First-principles data

compound & space group & system & theory & remark & electron effective mass m* [m0] \\
\hline
NbO$_{5}$Ta & Pm & ε$_{biax}$ = -1% in the (001) plane & PBEsol & - & 0.72 \\
O$_{8}$Sn$_{7}$Zn & Pmm2 & -1.5% equibiaxial strain in (001), other strain components zero & PBE+D3(BJ) & - & 0.36 \\
S$_{4}$SnTi & P3m1 & - & PBE+D3(BJ) & - & 0.77 \\
GaInSSe & P3m1 & +3% equibiaxial strain in (0001), other strain components zero & GLLB-SC & - & 0.14 \\
Cl$_{6}$Na$_{2}$Sn & Fm$\bar{3}$m & - & PBE & - & 0.46 \\
YScAl2N4 & Pmm2 & -4.5% uniaxial strain along [100] & LDA & - & 0.32 \\
AlN$_{2}$Sc & Cm & ε$_{biax}$ = -1% in the (010) plane & SCAN & - & 1.13 \\
hexagonal ordered InGa$_{0.5}$Al$_{0.5}$O$_3$ & P$\bar{6}$m2, no. 187 & at a pressure of 2 GPa & r2SCAN & - & 0.27 \\
AlF$_{3}$ & Pm$\bar{3}$m & - & PBEsol & - & 0.56 \\
LiO$_{4}$RbS & P6$_{3}$ & - & PBEsol+D3 & - & 0.54 \\
C$_{2}$SiTi & P3m1 & - & PBEsol & - & 0.89 \\
Cs3Cl2Br & Immm & -3.6% uniaxial strain along [100] & PBEsol & - & 0.39 \\
GeSe$_{6}$Sn$_{2}$ & - & 2D form, strained +1.5% along both in-plane axes & PBE & - & 0.31 \\
BiS$_{3}$Sb & - & 2D form, strained +6% along both in-plane axes & LDA & doubtful: the gap is so narrow that the bands may be inverted & 0.15 \\
CsSrCl3 & Cm & - & PBEsol & - & 0.41 \\
Na2PtH4 & I4/mmm & - & PBE & - & 0.51 \\